DFT results

According to transition-state theory on HSE06-D3(BJ)//r2SCAN+rVV10 with a ωB97M-V cluster correction, the reaction SiH2Cl2(g) → SiHCl2* + H* (dissociative adsorption; SiHCl2 goes to the Ge atom and H to the Si atom) at two bonded surface atoms (bare Si and bare Ge) on otherwise H-covered Si(110) (1.25 nm² cell) (remark: r2SCAN+rVV10 missed its lab check on barriers) has a lg(r/s⁻¹) per free surface site, gas → TS, 1 Torr, 400 °C of 0.1, a lg(r/s⁻¹) per free surface site, gas → TS, 1 Torr, 600 °C of 0.3, a lg(r/s⁻¹) per free surface site, gas → TS, 1 Torr, 800 °C of 0.5, a lg(r/s⁻¹) per free surface site, gas → TS, 1 Torr, 1000 °C of 0.7, a log10 k (s⁻¹) for barrier crossing from the adsorbed state, 400 °C of 7.7 and a log10 k (s⁻¹) for barrier crossing from the adsorbed state, 600 °C of 8.6. At the transition-state theory on r2SCAN+rVV10 level, the reaction SnH4(g) + H* → SnH3* + H2(g) (exchange with a surface group; the molecule's Sn atom gives one of its own H atoms to the leaving group, and takes the surface's) at a surface Si atom on hydrogen-covered silicon (110) surface (1.25 nm² supercell) (remark: not checked against measurements) shows a lg(r/s⁻¹) per free surface site, gas → TS, 1 Torr, 400 °C of -9.4, a lg(r/s⁻¹) per free surface site, gas → TS, 1 Torr, 600 °C of -6.1, a lg(r/s⁻¹) per free surface site, gas → TS, 1 Torr, 800 °C of -4.0 and a lg(r/s⁻¹) per free surface site, gas → TS, 1 Torr, 1000 °C of -2.5. According to transition-state theory on RPBE//r2SCAN+rVV10, the etch step (*O)3SiF + SF4(g) → (*O)2SiF2 + *OSF3 (SF4 breaking the Si-O back bond) on α-cristobalite SiO2(101) surface with 4.9 single silanols/nm² (cell area 1.63 nm²) (remark: r2SCAN+rVV10 missed its lab check on barriers) has a common logarithm of the rate in s⁻¹ per empty site for crossing the barrier from the gas at 1 Torr and 25 °C of -30.6, a common logarithm of the rate in s⁻¹ per empty site for crossing the barrier from the gas at 1 Torr and 250 °C of -17.2 and a common logarithm of the rate in s⁻¹ per empty site for crossing the barrier from the gas at 1 Torr and 600 °C of -9.9. According to transition-state theory on r2SCAN+rVV10, the etch step (*N)2(*NH)Si(SH) + HF(g) → (*N)2(*NH)SiF + H2S(g) (HF replacing SH) on β-Si3N4(0001) with 6.0 NH2 and 6.0 NH per nm² (1.50 nm² cell) (remark: this method missed its lab check on barriers) has a common logarithm of the rate in s⁻¹ per empty site for crossing the barrier from the gas at 1 Torr and 25 °C of -20.0, a common logarithm of the rate in s⁻¹ per empty site for crossing the barrier from the gas at 1 Torr and 250 °C of -10.3, a common logarithm of the rate in s⁻¹ per empty site for crossing the barrier from the gas at 1 Torr and 600 °C of -5.1, a log₁₀ of the surface reaction rate constant k (s⁻¹) from the adsorbed state at 25 °C of -18.4, a log₁₀ of the surface reaction rate constant k (s⁻¹) from the adsorbed state at 250 °C of -5.3 and a log₁₀ of the surface reaction rate constant k (s⁻¹) from the adsorbed state at 600 °C of 1.6.